Calculated properties

compound  space group  observed  method  remark  heat of formation [eV/atom]
magnesium monosulfide (MgS)  #136  MgS (Fm-3m): formation enthalpy -346 kJ/mol (298.15 K)  SOGGA  -  -1.3
La₂AlSi  #26  -  HSE06 hybrid DFT  doubtful: it includes the strain energy of another functional's geometry  -0.7
LaAlB₂O₆  #148  -  DFT (PBEsol)  -  -3.0
ordered Co₂VSi₁.₅Ge₀.₅  #38  -  HSE06 hybrid DFT  doubtful: the cells may be in different spin or electronic states, so their differences needn't come from the stated change  -0.2